First-principles data

At the PET-OMat-S (machine-learned potential) level, tetragonal Al<sub>2</sub>FeRh<sub>3</sub> (space group #123) shows a V/N of 14 A^3/atom.
According to PET-OMat-S (machine-learned potential), ScAlN2 (space group P3m1) (at 7.5 GPa) has a lattice thermal conductivity (κ<sub>xx</sub> + κ<sub>yy</sub> + κ<sub>zz</sub>)/3 at 300 K of 66.64 W/m·K, a phonon thermal conductivity perpendicular to the c-axis at 300 K of 69.75 W/m·K, a lattice thermal conductivity κ<sub>L</sub> along c at 300 K of 60.40 W/m·K and a direction-averaged lattice contribution to the thermal conductivity at 300 K with every element isotopically pure of 66.67 W/m·K.
According to DFT-LDA, rhombohedral potassium trichloride (KCl<sub>3</sub>) (space group #166) has a calculated band gap of 2.4 eV.
At the r²SCAN level, Br6 Cs2 Fr1 I3 (space group C2/m) (with the lattice vectors of FrCs2I3Cl6) (remark: without LO-TO splitting) shows a top zone-centre optical mode of 185 cm-1.
At the HISS level, tetragonal MoRh (space group #123) shows a DOS within ~0.2 eV of E<sub>F</sub> of 0.369 states/eV per atom and an average band velocity magnitude at E<sub>F</sub> of 9.626 10⁵ m/s.
According to GGA-PBEsol, orthorhombic PtRhTa (space group #44) has a bulk modulus of 274 GPa.
According to r2SCAN+rVV10+SOC, pyrochlore Lu2Ti2O7 (space group Fd-3m) (-1% uniaxial strain along [001]) has a V/N of 11 A^3/atom.
At the CHGNet 0.3.0 (machine-learned potential) level, orthorhombic tungstia (WO<sub>3</sub>) (space group #60) (remark: without LO-TO splitting) shows a top zone-centre optical mode of 1053 cm-1.
According to GGA-PBEsol, tetragonal As<sub>5</sub>BGa<sub>4</sub> (space group #82) has a bulk modulus of 79 GPa.
According to WC, tetragonal GaInTi<sub>2</sub> (space group #123) has a V/N of 17 A^3/atom.
According to r²SCAN, rhombohedral Al<sub>6</sub>As<sub>7</sub>B (space group #160) (on the lattice of Al6BP7) has a calculated min. direct gap of 0.906 eV.
At the r²SCAN level, triclinic AgIn<sub>2</sub>LiS<sub>3</sub>Se (space group #1) shows a calculated band gap of 1.6 eV.
According to PET-OMat-S (machine-learned potential), orthorhombic Pd<sub>4</sub>Si (space group #65) has a formation energy from the elements of -0.5 eV atom⁻¹.
According to PET-OMAD-S (machine-learned potential), cubic Cd<sub>3</sub>MgO<sub>4</sub> (space group #215) has a G<sub>Hill</sub> of 23.10 GPa, an E<sub>VRH</sub> of 64.67 GPa, an elastic tensor component C<sub>11</sub> of 123.4 GPa, an elastic tensor component C<sub>12</sub> of 99.18 GPa, an elastic tensor component C<sub>44</sub> of 35.57 GPa and a ν (Hill average) of 0.400.
At the rVV10 level, rhombohedral AgCaIS (space group #166) shows a directionally averaged hole effective mass (harmonic mean) of 1.048 m_e, a G<sub>Hill</sub> of 13.64 GPa, an E<sub>VRH</sub> of 35.59 GPa, an elastic tensor component C<sub>11</sub> of 60.04 GPa and an elastic tensor component C<sub>12</sub> of 23.82 GPa.
At the optB88-vdW level, tetragonal Ag<sub>2</sub>CaSr (space group #123) shows a V/N of 26 A^3/atom.
At the r2SCAN+SOC level, trigonal Cd<sub>3</sub>HgMg<sub>2</sub>S<sub>3</sub>Te<sub>3</sub> (space group #157) shows a calculated band gap of 0.5 eV.
At the r²SCAN level, tetragonal Ge<sub>2</sub>Ni<sub>2</sub>PdPt (space group #99) shows a length of lattice vector a of 3.625 angstrom, a unit cell dimension c of 6.177 angstrom, a ρ<sub>calc</sub> of 11.54 g/cm^3 and a mean nearest-neighbour (NN) spacing of 2.391 angstrom.
According to HSE, CsKCd2SPo2 (space group Cm) (+3.6% biaxial strain in the (001) plane, other dimensions held) (remark: without LO-TO splitting) has a top zone-centre optical mode of 282 cm-1.
At the r²SCAN level, orthorhombic CaO<sub>3</sub>Pt (space group #63) shows a formation energy from the elements of -1.8 eV atom⁻¹.
According to HSE06+D3(BJ), trigonal S<sub>5</sub>SeSnZr<sub>2</sub> (space group #156) (at 1 GPa) has a min. optical phonon freq. at Γ (imag. as negative) of 33.17 cm-1.
At the r²SCAN level, NiAs-type titanium monosulphide (+4.5% shear strain between [11-20] and [1-100]) shows a min. optical phonon freq. at Γ (imag. as negative) of 237.8 cm-1.
According to r2SCAN+D3(BJ)-ATM, tetragonal AuCuIn<sub>4</sub>Sc<sub>6</sub> (space group #139) (-1.5% biaxial strain in the (001) plane) has a DOS within ~0.4 eV of E<sub>F</sub> of 0.772 states/eV per atom, a ΔE vs. the undeformed cell of 1.944 meV atom⁻¹ and a direction-averaged in-plane stress σ<sub>ip</sub> (positive for tension) of -1.000 GPa.
At the HSEsol level, hexagonal PtSn<sub>2</sub>Ti<sub>6</sub> (space group #189) shows a DOS within ~0.2 eV of E<sub>F</sub> of 0.591 states/eV per atom.